DFT results

DFT (r2SCAN) predicts that the (0 0 1) face of K2NiF4-type SnBa2O4 has an ionization energy of 3.84 eV.
r2SCAN+rVV10 gives the (1 1 0) face of AlNdCaO4 in I4mm, No. 107 (remark: 4f levels left out) an ionization energy of 6.12 eV.
r2SCAN+U gives the (0 1 0) face of wolframite-type WMnO4 an ionization energy of 6.04 eV.
DFT (r2SCAN) gives the (0001) surface of CaZn2N2 in P-3m1 an ionization energy of 3.88 eV.
r2SCAN+rVV10 predicts that the (1 0 0) face of cubic antiperovskite Mg3SbN has an ionization energy of 4.85 eV.
DFT (r2SCAN) predicts that the (010) surface of Sr2CaO3 in Fddd has an ionization energy of 3.85 eV.
DFT (r2SCAN) gives the (0 0 1) face of natisite-type TiNa2GeO5 an ionization energy of 3.46 eV.
r2SCAN+rVV10 gives the (1 0 2) face of BeHgS2 in I-42d, No. 122 an ionization energy of 6.34 eV.
r2SCAN+rVV10 gives the (0001) surface of RbIrS2 in R-3m an ionization energy of 1.65 eV.
r2SCAN+rVV10 gives the (1 0 0) face of HoPO4 in I41/amd, No. 141 (remark: 4f levels left out) an ionization energy of 7.62 eV.
DFT (r2SCAN) predicts that the (130) surface of Ca2BiF in Cmcm has an ionization energy of 4.10 eV.
DFT (r2SCAN) gives the (0 1 0) face of AlGaTe3 in Cc, No. 9 an ionization energy of 5.19 eV.
r2SCAN+rVV10 predicts that the (1 0 0) face of Ga2InTe3 in C2/m, No. 12 has an ionization energy of 4.43 eV.
r2SCAN+rVV10 gives the (0 1 0) face of ZnBa2Sb2 in Ibam, No. 72 an ionization energy of 2.98 eV.
r2SCAN+rVV10 predicts that the (001) surface of CsZn4As3 in P4/mmm has an ionization energy of 1.41 eV.
DFT (r2SCAN) predicts that the (101) surface of Sr5Bi2O2 in P4/mmm has an ionization energy of 3.38 eV.
DFT (r2SCAN) predicts that the (10-2) surface of G-La2Si2O7 in P21/c has an ionization energy of 5.16 eV.
DFT (r2SCAN) gives the (1 1 2) face of tetragonal CsN3 an ionization energy of 4.63 eV.
r2SCAN+D4 gives the (0001) surface of AlGeTe3 in R-3 an ionization energy of 5.56 eV.
DFT (r2SCAN) gives the (01-12) surface of LiRuF6 in R-3 an ionization energy of 9.09 eV.
DFT (r2SCAN) predicts that the (0 1 0) face of ordered Mg0.5Zn0.5Se in Pmn21, No. 31 has an ionization energy of 6.44 eV.
DFT (r2SCAN) gives the (1 2 0) face of Cd5OS4 in I-4, No. 82 an ionization energy of 6.18 eV.
DFT (r2SCAN) gives the (1 0 0) face of Zn2MgO3 in Cmc21, No. 36 an ionization energy of 6.47 eV.
DFT (r2SCAN) predicts that the (0 1 0) face of Rb2Te2 in Pbam, No. 55 has an ionization energy of 3.00 eV.